| Formula | Symmetry | Case | Functional | Remark | net magnetization [μ_B/atom] |
|---|---|---|---|---|---|
| Al<sub>2</sub>CoFeMn<sub>2</sub>Rh<sub>2</sub> | No. 115 | - | r2SCAN | - | 1.40 |
| KMoOsO6 | P312 | - | PBEsol | doubtful: two programs disagree under PBEsol | 0.15 |
| Co<sub>2</sub>HfPt<sub>2</sub>Zn<sub>2</sub>Zr | No. 115 | - | HSE06 | - | 0.25 |
| CrFeO<sub>6</sub>Sr<sub>4</sub> | No. 12 | +1.6% uniaxial strain along [001] | r²SCANh | - | 0.00 |
| As<sub>4</sub>NbTi<sub>4</sub>VZr<sub>2</sub> | No. 38 | - | HSE06 | - | 0.11 |
| As<sub>2</sub>BaMnO<sub>2</sub>SrZn<sub>2</sub> | No. 107 | +0.5% biaxial strain in the (001) plane | r2SCAN | - | 0.54 |
| O (oxygen) | No. 136 | at 2 GPa | r²SCAN+D4 | - | 1.00 |
| Cu<sub>2</sub>O<sub>6</sub>PbSr<sub>3</sub> | No. 1 | C2 order | PBEsol | doubtful | 0.00 |
| IrTl2BiO8 | Cmmm | - | PBEsol | - | 0.10 |
| NiRuSi | No. 129 | - | rMS-RPBEl | - | 0.46 |
| NiSn<sub>2</sub>U | No. 129 | - | BEEF-vdW | not the ground state | 0.61 |
| MnS (manganese sulfide) | No. 136 | - | mTASK | - | 0.00 |